Computed values

BaCaSi (barium calcium silicide) [Pnma, orthorhombic], (100) surface plane, film thickness 12.7 Å by r²SCAN (remark: doubtful: the gap is so narrow that the bands may be crossed or inverted) → calculated direct band gap 0.143 eV
vanadium monosulfide(11-20) [P-6m2, hexagonal], film thickness 6.2 Å by PBEsol+SOC → E_surf 1.57 J/m^2